Simulation summary

compound	symmetry	theory	result
CsMgAs	P4/nmm, no. 129	DFT (r2SCAN)	VBM shift per unit temperature at 300 K excluding lattice expansion 0.22 meV/K; zero-point renormalization of the valence band maximum at fixed lattice parameters 49 meV; fixed-lattice ΔE$_{VBM}$(300 K) 92 meV
Mg4Nb2O9	P-3c1	DFT (r2SCAN)	temperature coefficient of the conduction band edge at 300 K (fixed lattice) -0.25 meV/K; CBM ZPR (fixed lattice) -311 meV; conduction band edge shift at 300 K (fixed lattice) -340 meV
CuInGa$_4$Se$_8$	P-42m, no. 111	DFT (r2SCAN)	temperature coefficient of the conduction band edge at 300 K (fixed lattice) -0.23 meV/K; CBM ZPR (fixed lattice) -29 meV; conduction band edge shift at 300 K (fixed lattice) -81 meV
delafossite PrCuO$_2$	-	DFT (r2SCAN)	temperature coefficient of the conduction band edge at 300 K (fixed lattice) -0.32 meV/K; CBM ZPR (fixed lattice) -109 meV; conduction band edge shift at 300 K (fixed lattice) -171 meV
beta-GaS	P63/mmc	DFT (r2SCAN)	VBM shift per unit temperature at 300 K excluding lattice expansion 0.11 meV/K; zero-point renormalization of the valence band maximum at fixed lattice parameters 39 meV; fixed-lattice ΔE$_{VBM}$(300 K) 59 meV
Föppl-structure lithium peroxide	-	DFT (r2SCAN)	temperature coefficient of the conduction band edge at 300 K (fixed lattice) -0.62 meV/K; CBM ZPR (fixed lattice) -645 meV; conduction band edge shift at 300 K (fixed lattice) -714 meV
rutile stannic oxide	P4$_2$/mnm, no. 136	DFT (r2SCAN)	VBM shift per unit temperature at 300 K excluding lattice expansion 0.26 meV/K; zero-point renormalization of the valence band maximum at fixed lattice parameters 202 meV; fixed-lattice ΔE$_{VBM}$(300 K) 241 meV
HfS$_3$ (hafnium trisulfide)	P2$_1$/m, no. 11	DFT (r2SCAN)	VBM shift per unit temperature at 300 K excluding lattice expansion 0.25 meV/K; zero-point renormalization of the valence band maximum at fixed lattice parameters 56 meV; fixed-lattice ΔE$_{VBM}$(300 K) 104 meV